DFT results

According to r2SCANh, LaAuO2 [#166] has a calculated min. direct gap of 3.64 eV, a calculated SOC-corrected band gap of 3.29 eV, a mass density of 7.90 g/cm3 and a ΔE vs. competing phases of 52 meV per atom.

According to HSE06, Ga2Al3SI9 [#1] has a calculated min. direct gap of 4.11 eV.

According to r2SCAN, Mg3In2GaAs3Se3 [#6] has a calculated min. direct gap of 0.94 eV.

According to HSE06, Cu2CdGeTe2S2 [#5] has a calculated min. direct gap of 1.05 eV and a calculated SOC-corrected band gap of 0.96 eV.